{"compound": "intermetallic Sc4Pt2Cu3", "space_group": "P-3m1", "method": "DFT-r2SCAN", "states at Fermi level with spin-orbit coupling [per eV per atom]": 0.61, "cohesive energy with spin-orbit coupling [eV/atom]": 4.90}